Calculated properties

Cd3Hg3Be5ZnS12 (space group P31m), -3% biaxial strain in the (0001) plane | MACE-MPA-0 (machine-learned potential) | E_strained − E_unstrained 11.45 meV atom⁻¹ | ⟨σ∥⟩ (tension positive) -3.108 GPa
FePtNi2 (space group Pmm2), +1.5% strain applied along the [100] axis | PBEsol | V/N 12.0 Å³/atom
Ca4BiAs (space group I4mm), at p = 1.5 GPa | PBEsol (remark: without LO-TO splitting) | highest Γ-point phonon frequency 235 cm⁻¹
HfSi2O6 (space group C222), at p = 4 GPa | vdW-DF-C09 | calculated energy gap 5.01 eV
In2AlGaMg2O8 (space group Pm) | PBE | shortest bond length from In to its first coordination sphere 2.203 Å | largest In–ligand distance in the first coordination shell 2.242 Å
InS, atomically thin sheet | PBEsol | average in-plane Young's modulus Y2D 54.76 N/m
zinc-blende CdTe (space group F-43m), ε_biax = -1.2% in the (001) plane | B3LYP | calculated lowest direct band-gap energy E_dir 1.534 eV; vs experiment: unstrained CdTe (cubic, F-43m): band gap 1.44 eV (direct)
ordered Sn0.75Si0.25O2 (space group Pmmm), ε_biax = -1% in the (010) plane | PBE | harmonic mean of the directional hole effective masses 1.782 m_0 | E_strained − E_unstrained 3.539 meV atom⁻¹ | ⟨σ∥⟩ (tension positive) -5.022 GPa
Sn2S3Se (space group P3m1), at 1.5 GPa | HSE06@PBE | calculated lowest direct band-gap energy E_dir 1.660 eV
Si7C (space group Amm2), ε_biax = -2.4% in the (001) plane | r²SCAN | largest Si–ligand distance in the first coordination shell 2.369 Å | strain perpendicular to the (001) plane 1.705 %
TaAlCo6 (space group P-6m2) | PBEsol | E_form -0.18 eV atom⁻¹
ordered AlP0.5Sb0.5 (space group P3m1) | PBEsol | E_form -0.27 eV atom⁻¹
MgGeN2 (space group P3m1), -0.8% biaxial strain in the (0001) plane | PBEsol (remark: doubtful: the gap is so narrow that the bands may be inverted) | electron band mass 0.12 m_0
CaTi4S8 (space group R-3m) | r2SCAN+rVV10 | N(E) within ~0.4 eV of EF 0.453 states/eV per atom
ScFeCl6, atomically thin sheet, biaxially strained in plane by +1% | HSE06 | highest spin magnetic moment among all atomic sites 4.081 μ_B
NbP (space group P63/mmc) | PBE | mass per unit volume 6.450 g/cm3 | average nearest-neighbour interatomic distance 2.545 Å | cell parameter a 3.311 Å | c 6.720 Å | minimum nearest-neighbour distance for Nb 2.545 Å; vs experiment: NbP (tetragonal, I41md): density 6.5 g/cm³ (298 K)